glassy MgSiO3, one H2 molecule, min.-energy site, 1 cell, d(center–nearest atom) = 2.36 Å in pristine glass, min. contact d(H···O) = 2.32 Å
functional: rev-vdW-DF2 on r²SCAN+rVV10 geometries
remark: not checked against measurements; a learned potential made the glass
insertion energy (from the gas phase, negative when bound): 0.10 eV

Si30C10O55H30 model of organosilicate glass (SiCOH) with a methyl-to-silicon ratio of 1:3, one CO2 molecule, min.-energy site, 1 cell, d(center–nearest atom) = 2.47 Å in pristine glass, min. contact d(C···H) = 2.62 Å
functional: r²SCAN on r²SCAN+rVV10 geometries
remark: not checked against measurements; the glass is a bond-switching model
insertion energy (from the gas phase, negative when bound): -0.14 eV

amorphous ZrO2, one N2 molecule, at one cell's lowest site, centred 0.74 Å from the nearest atom of the undisturbed glass, closest contact N to Zr 2.43 Å
functional: rev-vdW-DF2 on r²SCAN+rVV10 geometries
remark: not checked against measurements; a learned potential made the glass; bonds of the glass change; for the intact gas, which may also react with the glass
insertion energy (from the gas phase, negative when bound): 1.70 eV

additional copper atom in the amorphous TiSi2O6 matrix, charge state q = +2, electron chemical potential at midgap, average over the cells' most stable sites
functional: r²SCAN+rVV10 on r²SCAN geometries
remark: not checked against measurements; a learned potential made the glass
solution energy with bulk copper as the reference state: 1.36 eV
solution energy relative to a free Cu atom: -2.78 eV

additional silver atom in the amorphous Ru37Ta37N26 matrix, relaxed from the largest voids, site-averaged
functional: DFT (r2SCAN)
remark: not checked against measurements; a learned potential made the glass
solution energy with bulk silver as the reference state: 2.36 eV

TiAl3 (I4/mmm), Fe on Al's site, the lowest of the inequivalent sites
functional: PBEsol on r²SCAN geometries
remark: not checked against measurements
heat of solution of iron (references: bulk Fe and bulk Al): 1.29 eV

an extra Li atom in amorphous MgSiO3, charge +1, Fermi level at mid-gap, mean over cells' lowest sites
functional: DD-PBE0 on r²SCAN geometries
remark: not checked against measurements; a learned potential made the glass; the glass settled further in some cells
solution energy relative to a free Li atom: -4.44 eV

organosilicate glass (SiCOH) with 25% of its bridges as Si-CH2-Si (Si32C16O48H32 model), one N2 molecule, min.-energy site, 1 cell, d(center–nearest atom) = 2.8 Å in pristine glass, min. contact d(N···H) = 2.88 Å
functional: r²SCAN on r²SCAN+rVV10 geometries
remark: not checked against measurements; the glass is a bond-switching model
insertion energy (from the gas phase, negative when bound): -0.06 eV

additional sodium atom in the amorphous Zr2Al2O7 matrix, charge state q = +1, electron chemical potential at midgap, average over the cells' most stable sites
functional: HSE06 on r²SCAN geometries
remark: not checked against measurements; a learned potential made the glass
solution energy relative to a free Na atom: -2.47 eV

hydrogenated amorphous silicon carbonitride (SiCN:H) with 39% H (modelled as Si36N22C28H54), one CH4 molecule, at one cell's lowest site, centred 2.88 Å from the nearest atom of the undisturbed glass, closest contact H to H 2.37 Å
functional: r²SCAN on r²SCAN+rVV10 geometries
remark: not checked against measurements; the glass is a bond-switching model
insertion energy (from the gas phase, negative when bound): -0.11 eV

Mo3Al (Pm-3n), Cl trapped at a vacancy of Mo, Cl next to 3 Al and 6 Mo, including the vacancy's formation, Cl taken from HCl with release of H2, removed Mo referred to the pure element
functional: RPBE on rescaled r²SCAN geometries
remark: not checked against measurements
solution energy E_sol excluding zero-point energy: 4.92 eV
ZPE-corrected solution energy (ZPE from r2SCAN): 4.91 eV

additional silicon atom in the amorphous W4N matrix, relaxed from the largest voids, site-averaged
functional: PBEsol on r²SCAN geometries
remark: not checked against measurements; a learned potential made the glass
solution energy with bulk silicon as the reference state: 0.13 eV

HfN (Fm-3m), Ti on Hf's site, rich limits set by the pure elements or spontaneous vacancies, ignoring other compounds
functional: RPBE on r²SCAN geometries
remark: not checked against measurements
dissolution energy of Ti from bulk Ti (Hf-rich): -0.40 eV
dissolution energy of Ti from bulk Ti (N-rich): -1.17 eV

Ru2Al3 (I4/mmm), Cl at a vacancy trap on the Al sublattice, lowest-energy Al site, Cl coordinated by 4 Ru and 5 Al, vacancy formation energy included, Cl referenced to Cl2 gas and Al to the pure element
functional: r²SCAN+rVV10 on rescaled r²SCAN geometries
remark: not checked against measurements
solution energy E_sol excluding zero-point energy: 2.75 eV
ZPE-corrected solution energy (ZPE from r2SCAN): 2.79 eV

extra Na atom in fluorosilicate glass (SiOF) with 7% F, charge state q = +1, electron chemical potential at midgap, average over the cells' most stable sites
functional: PBEsol on r²SCAN geometries
remark: not checked against measurements; the glass is a bond-switching model
solution energy with bulk sodium as the reference state: -1.71 eV
solution energy relative to a free Na atom: -2.86 eV

MoP (P-6m2), Co at the P position
functional: RPBE on r²SCAN geometries
remark: not checked against measurements
heat of solution of cobalt (references: bulk Co and bulk P): 2.90 eV

interstitial Ru atom in porous organosilicate glass (SiCOH) with two methyls per three Si atoms, charge state q = +2, electron chemical potential at midgap, average over the cells' most stable sites
functional: r²SCAN+rVV10 on r²SCAN geometries
remark: not checked against measurements; the glass is a bond-switching model
solution energy with bulk ruthenium as the reference state: 7.23 eV
solution energy relative to a free Ru atom: 0.56 eV

NiAl (Pm-3m), N at a vacancy trap on the Al sublattice, N coordinated by 2 Ni and 3 Al, one Ni displaced from its own site onto the Al sublattice, vacancy formation energy included, N supplied by NH3 with H2 released, removed Al referenced to elemental Al
functional: PBEsol on rescaled r²SCAN geometries
remark: not checked against measurements
solution energy E_sol excluding zero-point energy: 3.64 eV
ZPE-corrected solution energy (ZPE from r2SCAN): 3.23 eV

hydrogenated amorphous silicon carbonitride (SiCN:H) with 21% H (modelled as Si46N32C26H28), one Xe atom, at one cell's lowest site, centred 2.35 Å from the nearest atom of the undisturbed glass, closest contact Xe to H 2.54 Å
functional: r²SCAN+rVV10
remark: not checked against measurements; the glass is a bond-switching model
insertion energy (from the gas phase, negative when bound): 0.30 eV
ZPE correction to the solution energy: 0.01 eV

interstitial Ru in phosphosilicate glass, one P to every eight Si, total cell charge 0, mean over cells of the lowest-energy site
functional: DFT (r2SCAN)
remark: not checked against measurements; the glass is a bond-switching model
solution energy with bulk ruthenium as the reference state: 4.18 eV
solution energy relative to a free Ru atom: -2.09 eV

FSG (SiOF) with 7 at.% F (modeled as Si36F8O68), one H2O molecule, min.-energy site, 1 cell, d(center–nearest atom) = 2.85 Å in pristine glass, min. contact d(H···F) = 1.93 Å
functional: rev-vdW-DF2 on r²SCAN+rVV10 geometries
remark: not checked against measurements; the glass is a bond-switching model
insertion energy (from the gas phase, negative when bound): -0.42 eV

additional boron atom in the amorphous Ta4N5 matrix, relaxed from the largest voids, site-averaged
functional: PBEsol on r²SCAN geometries
remark: not checked against measurements; a learned potential made the glass; the glass settled further at some sites
solution energy with bulk boron as the reference state: 0.05 eV

TiSi (Pnma), B interstitial, most stable position, B coordination: 2 Si + 4 Ti, B precursor: B2H6, by-product: H2
functional: PBEsol on rescaled r²SCAN geometries
remark: not checked against measurements
solution energy E_sol excluding zero-point energy: 1.35 eV
ZPE-corrected solution energy (ZPE from r2SCAN): 1.03 eV

Mo3Si (Pm-3n), F at a vacancy trap on the Mo sublattice, F adjacent to 3 Mo and 3 Si, including the cost of creating the Mo vacancy, relative to gas-phase F2 and pure molybdenum
functional: DFT (r2SCAN)
remark: not checked against measurements
solution energy E_sol excluding zero-point energy: 0.88 eV
solution energy E_sol including zero-point energy: 0.90 eV

one excess Ru atom in hydrogenated a-SiCN at 39 at.% H, charge state q = +1, electron chemical potential at midgap, average over the cells' most stable sites
functional: DD-PBE0 on r²SCAN geometries
remark: not checked against measurements; the glass is a bond-switching model; the glass settled further in some cells
solution energy relative to a free Ru atom: -2.53 eV

compacted SiO2 glass, one Xe atom, min.-energy site, 1 cell, d(center–nearest atom) = 2.41 Å in pristine glass, min. contact d(Xe···O) = 2.92 Å
functional: rev-vdW-DF2 on r²SCAN+rVV10 geometries
remark: not checked against measurements; the glass is a bond-switching model
insertion energy (from the gas phase, negative when bound): 1.26 eV

Ti2N (P42/mnm), interstitial Ag
functional: DFT (r2SCAN)
remark: not checked against measurements
impurity formation energy of Ag with μ_Ag = E_bulk(Ag): 5.53 eV

WN (Pm-3m), Ni at the N position
functional: optB86b-vdW on r²SCAN geometries
remark: not checked against measurements
dissolution energy of Ni with bulk Ni and N2 as reference states: 2.97 eV

RuAl (Pm-3m), N trapped at a vacancy of Al, N next to 1 Al and 4 Ru, one Ru atom moved from its own site to a site of Al, including the vacancy's formation, N taken from NH3 with release of H2, removed Al referred to the pure element
functional: r²SCAN+rVV10 on rescaled r²SCAN geometries
remark: not checked against measurements
solution energy E_sol excluding zero-point energy: 4.78 eV
ZPE-corrected solution energy (ZPE from r2SCAN): 4.38 eV

hydrogenated amorphous SiC with 42 atomic percent hydrogen (simulated as Si40C44H60), one NH3 molecule, guest in the most stable position of one cell, its centre 2.28 Å from the nearest atom of the empty glass, nearest guest–host pair H–H at 1.97 Å
functional: rev-vdW-DF2 on r²SCAN+rVV10 geometries
remark: not checked against measurements; the glass is a bond-switching model
insertion energy (from the gas phase, negative when bound): -0.19 eV

additional tantalum atom in the amorphous Ti42Si8N50 matrix, relaxed from the largest voids, site-averaged
functional: PBEsol on r²SCAN geometries
remark: not checked against measurements; a learned potential made the glass
solution energy with bulk tantalum as the reference state: -0.75 eV

glassy HfAl2O5, one H2O molecule, min.-energy site, 1 cell, d(center–nearest atom) = 0.94 Å in pristine glass, min. contact d(H···O) = 1.38 Å
functional: r²SCAN on r²SCAN+rVV10 geometries
remark: not checked against measurements; a learned potential made the glass; bonds of the glass change; for the intact gas, which may also react with the glass; counted from a lower form of the glass
insertion energy (from the gas phase, negative when bound): -0.52 eV